Calculated properties

InCsSe (P4/nmm) was studied in rMS-RPBEl, where its electron effective mass equals 0.48 m_e.
TlBiSeTe (P-6m2) was studied in PBEsol, where its harmonic average of the effective mass of holes over crystal directions equals 0.130 m_e, its G_VRH equals 17.99 GPa, its Young's modulus (Voigt–Reuss–Hill average) equals 46.66 GPa, its c11 equals 59.31 GPa and its c12 equals 28.86 GPa.
Within PBEsol, Mg3Pt2 (P-3m1) is found to have a formation energy of -0.65 eV/atom.
Within PBEsol, Li3VO4 (lithium orthovanadate) (I-42m) (remark: doubtful) is found to have an electron effective mass of 4.41 m_e.
Al3Ti4 (P6/mmm) was studied in OFR2, where its DOS near EF (about ±0.2 eV) equals 0.560 states/eV per atom.
Within HSE06+D3(BJ), PtTaSe4 (P2/m) is found to have a computed band gap of 0.00 eV.
AlZn2Y4 (R-3m) (with the lattice vectors of Ca4Zn2Al) was studied in r²SCAN, where its average nearest-neighbor distance equals 3.155 Å and its mean first-shell distance at the Y site equals 3.326 Å.
Within PET-MAD-S 1.6 (machine-learned potential), RuMoNb2 (P4/mmm) is found to have an atomic volume of 16.3 Å³/atom.
Ga2HgRhSr (P4/mmm) was studied in vdW-DF3-opt2, where its atomic volume equals 23.8 Å³/atom.
MnB2 (manganese diboride) (P6/mmm) (ε_[0001] = -1.2%, uniaxial) was studied in LDA, where its DOS near EF (about ±0.4 eV) equals 0.332 states/eV per atom, its largest atomic spin magnetic moment equals 1.891 Bohr magnetons, its E_MCA (positive: easy axis, negative: easy plane) equals -0.034 meV/atom, its uniaxial magnetocrystalline anisotropy constant Ku (positive for easy axis) equals -0.768 MJ/m³, its μ_orb of the most magnetic element equals 0.007 Bohr magnetons and its strain energy equals 0.910 meV/atom. As measured, unstrained MnB2 (P6/mmm) has an ordered moment of 2.6 μB (for Mn, 77 K).
Pd3Pt2Co (R32) was studied in HSE06, where its net spin moment equals 0.72 μB per atom.
KBrF2 (R-3m) was studied in r²SCAN, where its c44 equals -3.17 GPa.